[DFT (PBEsol)] ordered NbAs0.125P0.875 in Cmm2, pressure: 6 GPa (remark: without LO-TO splitting): top zone-centre optical mode = 428 1/cm
[r2SCAN+D3(BJ)] ordered In0.5Ga0.5Te in P3m1: volume per atom = 33.1 Å³ per atom
[r2SCAN meta-GGA] Ga3InPSbAs2 in Pmm2: directionally averaged hole effective mass (harmonic mean) = 0.100 mₑ, largest normal-mode wavenumber at the simulation cell's Brillouin-zone center = 350.9 1/cm, enthalpy of mixing ΔH_mix from the Pmm2 end members InGa3PAs3 and InGa3PSb3 = 3.119 meV per atom
[PET-OMat-S (machine-learned potential)] SrMgAuSiGe in C2221: ΔH_f = -0.51 eV/atom
[DD-RSH-CAM] TiZrHf2O8 in Imm2: calculated minimum direct energy gap = 5.455 eV
[r2SCAN meta-GGA] Rh3Ir in P4/mmm: volume per atom = 13.8 Å³ per atom
[r2SCAN meta-GGA] InSnSb in P3m1: unit-cell parameter a = 4.289 Å, c-axis length = 5.511 Å, mass per unit volume = 6.720 g cm⁻³, mean nearest-neighbour (NN) spacing = 3.020 Å, mean nearest-neighbour (NN) distance of tin for a coordination number of 6 = 3.078 Å
[HSE06@PBE] Li2O in Fm-3m, +1.5% uniaxial strain along [111]: calculated minimum direct energy gap = 7.009 eV
[HSE06 hybrid DFT] GaBa2SbO6 in Fm-3m (remark: without LO-TO splitting): top zone-centre optical mode = 750 1/cm
[GFN1-xTB (tight binding)] ordered InAs0.8Sb0.2 in R3m: volume per atom = 29.4 Å³ per atom
[GLLB-SC] HgCdMgSe3 in P3m1: calculated E_gap = 1.01 eV
[BEEF-vdW] ordered Mg0.5Zn0.5O in P4/mmm, -1.5% strain applied along the [110] axis: volume per atom = 10.0 Å³ per atom
[r2SCAN meta-GGA] Sr2LiNSe in P4/mmm: unit-cell parameter a = 5.185 Å, c-axis length = 4.047 Å, mass per unit volume = 4.199 g cm⁻³, mean nearest-neighbour (NN) spacing = 2.504 Å
[HISS] WRhCu4 in F-43m: electronic density of states near the Fermi level (within about 0.2 eV) = 0.387 states/eV per atom
[DFT (PBEsol)] AlAgZr in Amm2 (remark: doubtful: it relaxed to a cell whose proportions differ from the given one's by over 8%): electronic density of states near the Fermi level (within about 0.4 eV) = 0.675 states/eV per atom
[DFT (PBEsol)] WTi in Fd-3m (remark: without LO-TO splitting): top zone-centre optical mode = 248 1/cm
[r2SCAN+D3(BJ)] Sn2LaKO6 in Imm2: ΔH_f = -2.40 eV/atom
[HSE06 hybrid DFT] In5Mg3Pt4 in P-43m: lowest zone-center optical phonon frequency (negative if imaginary) = 77.78 1/cm
[r2SCAN meta-GGA] RhMo2Ta3 in P4/mmm: electronic density of states near the Fermi level (within about 0.4 eV) = 0.606 states/eV per atom
[HSE06 hybrid DFT] Pb2HfGeO8 in Pmmm: calculated E_gap = 1.47 eV
[r2SCAN+rVV10] YSi in P21/m: electronic density of states near the Fermi level (within about 0.4 eV) = 0.488 states/eV per atom
[PET-OMAD-S (machine-learned potential)] TlPd7 in I4/mmm: ΔH_f = -0.10 eV/atom
[BLYP+U] TiKF5 in Immm: G_Hill = 11.78 GPa, modulus of elasticity (Hill average) = 30.86 GPa, isotropic Poisson ratio (VRH) = 0.310, longitudinal sound speed in the polycrystalline material = 4.381 km/s, polycrystalline shear wave velocity = 2.299 km/s
[PBEsol0] BiCa4Te2Br in I4/mmm, pressure: 2 GPa: calculated minimum direct energy gap = 2.130 eV